Simulation summary

With DFT (r2SCAN), we obtain for Zn2Pd2Ba (I4/mmm) a states at the Fermi level per eV per atom of its element (Ba 5d) of 0.44, a states at the Fermi level per eV per atom of its element (Pd 4d) of 0.14 and a states at the Fermi level per eV per atom of its element (Zn 3d) of 0.005.
Calculations on Zr2HfSc8 (C2/m) with DFT (r2SCAN) yield a states at the Fermi level per eV per atom of its element (Sc 3d) of 1.09, a states at the Fermi level per eV per atom of its element (Hf 5d) of 0.87 and a states at the Fermi level per eV per atom of its element (Zr 4d) of 1.17.
Calculations on EuLu2Po4 (P2/m) with r2SCAN+rVV10 yield a states at the Fermi level per eV per atom of its element (Eu 5d) of 0.006, a states at the Fermi level per eV per atom of its element (Eu 4f) of 0.34, a states at the Fermi level per eV per atom of its element (Lu 5d) of 0.005, a states at the Fermi level per eV per atom of its element (Lu 4f) of 0.00 and a states at the Fermi level per eV per atom of its element (Po 6p) of 0.005.
Calculations on Cu5Pd4 (I4/mmm) with DFT (r2SCAN) yield a states at the Fermi level per eV per atom of its element (Pd 4d) of 0.61 and a states at the Fermi level per eV per atom of its element (Cu 3d) of 0.16.
Calculations on Mo5W (Cmmm) with DFT (r2SCAN) yield a states at the Fermi level per eV per atom of its element (W 5d) of 0.37 and a states at the Fermi level per eV per atom of its element (Mo 4d) of 0.47.
Calculations on AuPt4Fe (P4/mmm) with DFT (r2SCAN) yield a states at the Fermi level per eV per atom of its element (Fe 3d) of 0.78, a states at the Fermi level per eV per atom of its element (Pt 5d) of 0.52 and a states at the Fermi level per eV per atom of its element (Au 5d) of 0.16.
With r2SCAN+U, we obtain for CrMnMg6O8 (P4/mmm) a states at the Fermi level per eV per atom of its element (Mn 3d) of 0.003, a states at the Fermi level per eV per atom of its element (Cr 3d) of 0.48 and a states at the Fermi level per eV per atom of its element (O 2p) of 0.016.
With r2SCAN+rVV10, we obtain for La4GeBiSe2 (P2/m) a states at the Fermi level per eV per atom of its element (Se 4p) of 0.045.
With DFT (r2SCAN), we obtain for Fe3Cr2Ge2 (R3m) a states at the Fermi level per eV per atom of its element (Cr 3d) of 0.35, a states at the Fermi level per eV per atom of its element (Fe 3d) of 0.37, a states at the Fermi level per eV per atom of its element (Ge 4s) of 0.025 and a states at the Fermi level per eV per atom of its element (Ge 4p) of 0.090.
With DFT (r2SCAN), we obtain for Au5GeBi2 (Cm) a states at the Fermi level per eV per atom of its element (Au 5d) of 0.084, a states at the Fermi level per eV per atom of its element (Ge 4s) of 0.067, a states at the Fermi level per eV per atom of its element (Ge 4p) of 0.43, a states at the Fermi level per eV per atom of its element (Bi 6s) of 0.029 and a states at the Fermi level per eV per atom of its element (Bi 6p) of 0.46.
Calculations on Rh7Lu4Ge6 (Im-3m) with DFT (r2SCAN) yield a states at the Fermi level per eV per atom of its element (Lu 5d) of 0.47, a states at the Fermi level per eV per atom of its element (Lu 4f) of 0.002, a states at the Fermi level per eV per atom of its element (Rh 4d) of 0.43, a states at the Fermi level per eV per atom of its element (Ge 4s) of 0.028 and a states at the Fermi level per eV per atom of its element (Ge 4p) of 0.27.
With DFT (r2SCAN), we obtain for IrCaSi2 (Cmcm) a states at the Fermi level per eV per atom of its element (Ca 3d) of 0.24, a states at the Fermi level per eV per atom of its element (Ir 5d) of 0.32 and a states at the Fermi level per eV per atom of its element (Si 3p) of 0.27.
Calculations on BaSr2CaAu (P4/mmm) with DFT (r2SCAN) yield a states at the Fermi level per eV per atom of its element (Ba 5d) of 1.62, a states at the Fermi level per eV per atom of its element (Sr 4d) of 0.76, a states at the Fermi level per eV per atom of its element (Ca 3d) of 0.38 and a states at the Fermi level per eV per atom of its element (Au 5d) of 0.031.
With DFT (r2SCAN), we obtain for Pd3MgP (P2_1/c) a states at the Fermi level per eV per atom of its element (Pd 4d) of 0.33 and a states at the Fermi level per eV per atom of its element (P 3p) of 0.66.
Calculations on Mn3MoV2 (P4/mmm) with DFT (r2SCAN) yield a states at the Fermi level per eV per atom of its element (V 3d) of 0.63, a states at the Fermi level per eV per atom of its element (Mo 4d) of 1.28 and a states at the Fermi level per eV per atom of its element (Mn 3d) of 0.50.
With DFT (r2SCAN), we obtain for ZnIr8Y3 (R3m) a states at the Fermi level per eV per atom of its element (Y 4d) of 0.53, a states at the Fermi level per eV per atom of its element (Ir 5d) of 1.04 and a states at the Fermi level per eV per atom of its element (Zn 3d) of 0.006.
Calculations on Zn2ZrHf3 (P4/mmm) with DFT (r2SCAN) yield a states at the Fermi level per eV per atom of its element (Hf 5d) of 0.81, a states at the Fermi level per eV per atom of its element (Zr 4d) of 0.65 and a states at the Fermi level per eV per atom of its element (Zn 3d) of 0.011.
Calculations on Al2AgIr2CrTi2 (P-4m2) with DFT (r2SCAN) yield a states at the Fermi level per eV per atom of its element (Ti 3d) of 0.55, a states at the Fermi level per eV per atom of its element (Cr 3d) of 1.05, a states at the Fermi level per eV per atom of its element (Ir 5d) of 0.26, a states at the Fermi level per eV per atom of its element (Ag 4d) of 0.089 and a states at the Fermi level per eV per atom of its element (Al 3p) of 0.17.
Calculations on IrRuZrY (F-43m) with DFT (r2SCAN) yield a states at the Fermi level per eV per atom of its element (Y 4d) of 0.13, a states at the Fermi level per eV per atom of its element (Zr 4d) of 0.30, a states at the Fermi level per eV per atom of its element (Ru 4d) of 0.41 and a states at the Fermi level per eV per atom of its element (Ir 5d) of 0.29.
Calculations on AgSn5As4 (I4/mmm) with DFT (r2SCAN) yield a states at the Fermi level per eV per atom of its element (Ag 4d) of 0.052, a states at the Fermi level per eV per atom of its element (Sn 5s) of 0.13, a states at the Fermi level per eV per atom of its element (Sn 5p) of 0.30, a states at the Fermi level per eV per atom of its element (As 4s) of 0.034 and a states at the Fermi level per eV per atom of its element (As 4p) of 0.33.
Calculations on RuTiZr (Imma) with DFT (r2SCAN) yield a states at the Fermi level per eV per atom of its element (Zr 4d) of 0.85, a states at the Fermi level per eV per atom of its element (Ti 3d) of 0.97 and a states at the Fermi level per eV per atom of its element (Ru 4d) of 0.86.
Calculations on SnNi2Ge (Pbcm) with DFT (r2SCAN) yield a states at the Fermi level per eV per atom of its element (Ni 3d) of 0.53, a states at the Fermi level per eV per atom of its element (Sn 5s) of 0.074, a states at the Fermi level per eV per atom of its element (Sn 5p) of 0.31, a states at the Fermi level per eV per atom of its element (Ge 4s) of 0.043 and a states at the Fermi level per eV per atom of its element (Ge 4p) of 0.37.
With DFT (r2SCAN), we obtain for trirutile copper(II) tantalate a states at the Fermi level per eV per atom of its element (Cu 3d) of 0.63, a states at the Fermi level per eV per atom of its element (Ta 5d) of 0.039 and a states at the Fermi level per eV per atom of its element (O 2p) of 0.041.
With DFT (r2SCAN), we obtain for Y6Ge2PSe3 (C2/m) a states at the Fermi level per eV per atom of its element (Y 4d) of 0.28, a states at the Fermi level per eV per atom of its element (Ge 4s) of 0.001, a states at the Fermi level per eV per atom of its element (Ge 4p) of 0.090, a states at the Fermi level per eV per atom of its element (P 3p) of 0.041 and a states at the Fermi level per eV per atom of its element (Se 4p) of 0.040.